Simulation summary

Compound; Space group; Theory; Result
Ti₂SiCN₂; P3m1; DFT (PBEsol); density of states within about 0.2 eV of the Fermi level 0.200 states/eV per atom
TiBaO₂; R3m; DFT (PBE); "density of states within about 0.2 eV of the Fermi level 0.659 states/eV per atom; mean Fermi velocity 2.312 10⁵ m/s; spin polarisation near the Fermi level 19.46 %; largest spin moment on one atom 0.307 μB"